Y2Sc2InN5 (Immm) | PET-OMAD-S (machine-learned potential) | B_0: 173 GPa
In2BNP2 (Cm) | MACE-MPA-0 (machine-learned potential) (remark: without LO-TO splitting) | highest optical phonon frequency at Γ: 653 cm-1
fluorite-type nickel disilicide, -2.25% biaxial strain in the (110) plane | HISS | calculated energy gap: 0.00 eV
BaSr2V2O8 (R3m, No. 160) | DFT-r2SCAN | calculated energy gap: 4.13 eV
AgZnVO4 (I-4), -0.8% biaxial strain in the (100) plane | DFT-PBEsol (remark: without LO-TO splitting) | highest optical phonon frequency at Γ: 829 cm-1
FeAuF6 (R-3, No. 148), +1.6% biaxial strain in the (10-10) plane | MACE-MPA-0 (machine-learned potential) | min. optical phonon freq. at Γ (imag. as negative): 40.80 cm-1
Ag2ZnSiSSe3 (Cm), -0.8% biaxial strain in the (100) plane | DFT-PBEsol | V/N: 22.4 A^3/atom
CsKTiF6 (P312) | DFT-PBEsol | elastic constant C33: 16.64 GPa | elastic constant C44: 7.66 GPa | VRH Poisson's ratio: 0.325 | longitudinal sound speed in the polycrystalline material: 3.047 km/s | transverse acoustic velocity v_T in polycrystalline form: 1.550 km/s | Debye temperature from elastic constants: 185.9 K